Computed values

Ge dangling bond back-bonded to three Ge atoms near the HfO<sub>2</sub>/Ge(001) interface, 0.7 Å into the Ge from interface 2, the lower (001) face of Ge against HfO2, total charge 0, reaction: Ge-H + HF → Ge-F + H2 by RPBE (remark: one path at one site in one model; an end point may not be fully relaxed; not checked against measurements) → product-state energy referenced to the isolated neutral passivated defect and gaseous HF -0.01 eV, reaction energy from isolated reactants to isolated products -0.35 eV